Calculated properties

monoclinic Sr7CaSb2As2 [No. 5], intermediate pair; GGA-PBEsol; D(E) averaged from about 0.4 eV below to about 0.4 eV above E_F 0.537 states/eV per atom; pair interaction energy E_int (negative values indicate attraction) -0.011 eV
Y3CuSiS7 [P63], Te substituting for S (site 1 of 3), 1 in 28; r²SCAN; substitution energy 1.8 eV
Sc3InAl2N6 [Pmmm]; DD-r²SCANH; calculated widest gap in the density of states around E_F 2.037 eV; calculated energy gap between occupied and unoccupied states 2.037 eV
alpha-BaCu2S2, (001) surface plane, thickness t = 20.4 Å; r²SCAN; ionization energy 2.8 eV
rhombohedral KTlCl2 [No. 160]; r²SCAN; E_form -1.7 eV atom⁻¹
Au2Ag12In5, (100) surface slab, thickness: approx. 13 Å, indexing: ordered cell; r²SCAN; D(E) averaged from about 0.2 eV below to about 0.2 eV above E_F 0.323 states/eV per atom
GaAl3N3P [Amm2], neutral Al-on-Ga antisite, 64-atom cell, from the pure elements; BLYP (remark: doubtful: it includes the strain energy of another functional's geometry); defect formation enthalpy ΔH_f -1.8 eV
monoclinic MgCdTeS [No. 8]; sX-LDA (remark: doubtful); directionally averaged hole effective mass (harmonic mean) 0.618 m_0
Ag2CdZn3Ga2S8 [P1], Te substituting for S (site 2 of 8), 1 in 16; GGA-PBEsol; substitution energy 1.0 eV
rhombohedral Sc2GaAl2N5 [No. 166]; HSE; E_form -1.3 eV atom⁻¹
monoclinic V2RuIrRh8 [No. 12]; HSE; V/N 13 Å³/atom
Pb7SeTe6 [P-1], neutral Pb vacancy (site 1 of 4), 28-atom cell, from the pure elements; WC (remark: doubtful); defect formation enthalpy ΔH_f 2.0 eV
tetragonal Y3Ru2Au [No. 123], (110) surface plane, thickness t = 12.0 Å; GGA-PBEsol; specific surface energy 1.5 J/m^2
monoclinic Sr2AgAl [No. 11], (010) surface plane, thickness t = 11.6 Å; LDA; D(E) averaged from about 0.2 eV below to about 0.2 eV above E_F 0.766 states/eV per atom
orthorhombic MnFe5Al6 [No. 65], (010) surface plane, thickness t = 12.1 Å; PBEsol+DMFT; max. long-lived d moment (PM state) 2.528 μB; maximum equal-time d-shell moment 2.901 μB
orthorhombic Hf2Fe2Ir4Co3NiGa4 [No. 42]; BEEF-vdW (remark: doubtful: it includes the strain energy of another functional's geometry); ΔE_mix vs. P-4m2 HfFeIr2Co2Ga2 and P-4m2 HfFeIr2Ni2Ga2 -2.110 meV/atom